First-principles data

We ran ωB97M-V//PBE0-D3(BJ) on the gas-phase reaction RuCp(allyl)(CO) → Ru(allyl)(CO) + Cp (remark: not checked against measurements; unsure, as CCSD(T) disagrees) and found that its bond dissociation enthalpy at 298 K is 425.7 kJ/mol, its Gibbs energy of reaction at 298 K and 1 bar is 358 kJ/mol, its Gibbs energy of reaction at 500 K and 1 bar is 312 kJ/mol and its Gibbs energy of reaction at 700 K and 1 bar is 267 kJ/mol.
We ran harmonic transition-state theory on optB88-vdW//rev-vdW-DF2 on the reaction Al(acac)I2* → Al(acac)I* + I* on Al-terminated θ-CuAl2(001) (acac: acetylacetonate) (remark: the same calculation in rev-vdW-DF2 missed its lab check on barriers; the surface itself rearranges) and found that its log10 of the backward rate constant in s⁻¹ (300 °C, per site at unit coverages) is 9.7.
We ran binary-encounter-Bethe (BEB) theory on Hartree-Fock orbitals with an ωB97M-V threshold on gaseous Si(SiH3)3 (name: tris(silyl)silicon) (remark: not checked against measurements) and found that its electron-impact ionization rate coefficient (Maxwellian electrons, kT = 2 eV) is 7.8e-16 m³/s, its electron-impact ionization rate coefficient (Maxwellian electrons, kT = 3 eV) is 5.2e-15 m³/s, its electron-impact ionization rate coefficient (Maxwellian electrons, kT = 5 eV) is 3e-14 m³/s and its electron-impact ionization rate coefficient (Maxwellian electrons, kT = 10 eV) is 1.4e-13 m³/s.
We ran r²SCAN-D4//ωB97X-D3(BJ) on gaseous PdS (name: palladium monosulfide) (remark: the singlet is spin-contaminated, so the true gap is probably about twice this) and found that its electronic energy of the singlet relative to the triplet is 0.53 eV.
We ran PBE0-D3(BJ)/SMD//B3LYP-D4 on HF-induced Si–H bond breaking in the silicon model cluster Si(SiH$_3$)$_2$(OH)–H in water (associative pathway, 3 additional explicit waters, etchant concentration 1 mol/L) (remark: this method missed its lab check) and found that its Gibbs energy barrier at 25 °C (largest rise from the reactants or any minimum reached first) is 62.6 kJ/mol and its log10 of the Eyring rate per bond in s⁻¹ (25 °C, 1 mol/L of etchant) is 1.8.
When germanium incorporated on the indium sublattice in zinc-blende indium(III) antimonide (F-43m) is calculated with r²SCAN+rVV10, the Bader charge of the Ge atom (defect charge +1) is 0.08 e.
We ran r²SCAN-D4//ωB97X-D3(BJ) on dissociative electron capture by gaseous SnH$_3$I to give SnH$_2$I⁻ and atomic hydrogen (remark: not checked against measurements) and found that its thermochemical threshold energy at 0 K is 0.35 eV.
We ran harmonic transition-state theory on r²SCAN+rVV10//rev-vdW-DF2 on the reaction Ti(CH3CH(CH3)O)3* → Ti(CH3CH(CH3)O)2* + CH3CH(CH3)O* on Si-terminated C49-TiSi2(021) (axes a < c < b) (remark: the same calculation in rev-vdW-DF2 missed its lab check on barriers; the surface itself rearranges) and found that its log10 of the backward rate constant in s⁻¹ (300 °C, per site at unit coverages) is 4.1.
When the reaction C3H9OSi* + H2 → C3H10OSi + H* at a full inhibitor layer of hexamethyldisilazane (bound by SiMe3(NHSiMe3) + H* → SiC3H9* + SiC3H11N; 2.7 per nm²) on amorphous Al2O3 with 7.2 OH per nm² (1.11 nm² cell, gas at 10 Pa) is calculated with transition-state theory on r²SCAN+rVV10 (remark: this method missed its lab check on layers' densities and losses; one patch of a glass that a learned potential made; the slab has a lower form), the Arrhenius activation energy of the reaction from the adsorbed state (250 °C) is 1.62 eV, the log10 of the prefactor of the reaction from the adsorbed state in s⁻¹ (250 °C) is 10.5, the log10 of the rate constant of the reaction from the adsorbed state in s⁻¹ (250 °C) is -5.2, the log10 of the reverse rate constant in s⁻¹ (250 °C) is 8.1, the Arrhenius activation energy of desorption of the gaseous product (250 °C) is 1.15 eV and the log10 of the prefactor of desorption of the gaseous product in s⁻¹ (250 °C) is 18.4.
We ran r²SCAN on r²SCAN+rVV10 geometries on the 180° domain wall on the (10-10) plane in wurtzite Al$_{0.583}$In$_{0.417}$N (IDB*-type inversion domain wall (zigzag), one random occupation of a 216-site cell) (remark: not checked against measurements; the path didn't fully converge) and found that its mean barrier for the wall to move one step, held flat is 523 mJ/m².
When the H + In system (two neutral atoms in free space) (spin-polarized (unrestricted), lowest state found) is calculated with scalar-relativistic r²SCAN, the expectation value of S² (1.2 Å apart) is 0.00, the expectation value of S² (1.3 Å apart) is 0.00 and the expectation value of S² (1.4 Å apart) is 0.00.
When an In atom (bonded to 5 O; 2.78 Å from the defect) at interstitial H (charge +1; as a hydroxyl; nearest metals In at 2.5 Å, In at 2.6 Å, In at 2.7 Å, In at 2.8 Å and In at 3.0 Å) in am-In$_2$O$_3$ is calculated with LAK on r²SCAN geometries (remark: such values missed their lab check, which had only other elements; a learned potential made the glass; the sign means little, as η is near 1), the quadrupole coupling C_Q of ¹¹⁵In is 192 MHz.